First-principles data

Compound; Symmetry; Functional; Result
Hf2Co2Ga; Immm, orthorhombic; r²SCAN; "mass density 11.63 g/cm^3; decomposition energy (negative if stable) 78 meV/atom; E_coh per atom 5.40 eV atom⁻¹; total DOS at the Fermi energy 0.57 per eV per atom"
Be2PN3; Cmc21, orthorhombic; DD-RSH-CAM; offset of the lowest direct gap above the band gap calculated with DD-RSH-CAM 0.13 eV
W11Al4 (12-1) surface; P-1, triclinic; r²SCAN; surface formation energy 2.9 J/m2
Na2CdSnS4; I-4, tetragonal; HSE06+D3; net magnetic moment μ 0.0 μ_B/atom